Simulation summary

With PBEsol, we obtain for YCuSnSeS2 [Cc] a bulk modulus B of 42 GPa.
With LDA, we obtain for MoPt [Pmma] (+1.2% shear strain between [010] and [001]) a near-Fermi-level density of states (DOS, window half-width ≈ 0.2 eV) of 0.731 states/eV per atom, an average electron speed at the Fermi level of 3.801 10⁵ m/s, a strain energy Es of 0.945 meV/atom and a τ of 1.746 GPa.
Calculations on TaCo₂In [Fm3̄m] (keeping the TaRu₂In lattice) with MACE-MPA-0 (machine-learned potential) (remark: without LO-TO splitting) yield an ω_max(Γ) of 155 cm⁻¹.
Calculations on SrCa3Pt4Ga2 [C2] with MACE-MPA-0 (machine-learned potential) yield a polycrystalline transverse sound velocity of 2.016 km s⁻¹ and a Debye temperature (elastic) of 238.1 K.
Calculations on ordered Ga₀.₂₅Al₀.₇₅As [P4̄3m] ((001) in-plane biaxial strain of +3%) with GFN1-xTB (tight binding) yield a volume of 22.7 Å³ per atom.
With evGW0@r²SCAN, we obtain for hafnium disulfide [C2/m] a calculated Eg (direct) of 2.154 eV.
With r2SCAN, we obtain for Ga₃PAs₂ [P3m1] (remark: without LO-TO splitting) an ω_max(Γ) of 361 cm⁻¹.
Calculations on barium metatantalate [C2/m] with r2SCAN yield a volume of 15.7 Å³ per atom.